{"compound": "NbSn2PtTe4Se4", "space_group": "P2/m, monoclinic", "method": "DFT (LDA)", "remark": "doubtful: it includes the strain energy of another functional's geometry", "energy of mixing from NbSn2PtTe8 and NbSn2PtSe8 in the P2/m structure [meV/atom]": 3.006}